* cubic yttrium sesquioxide in Ia3̄, no. 206, F-N pair (F_O–N_O), charge -1, spin 1/2, about C1 symmetry, nucleus: Y with 5 O at 2.22 to 2.35 Å and 1 F at 2.43 Å, 4.02 Å from the atom with the most spin: HSE06 (remark: hardly checked against measurements for such a metal; this charge is never the stable one; the orbital term is left out, and may be large; the isotropic part lacks core polarization) isotropic hyperfine constant a of yttrium-89 -32.3 MHz, anisotropic ⁸⁹Y hyperfine parameter b (A∥ = a + 2b) -3.44 MHz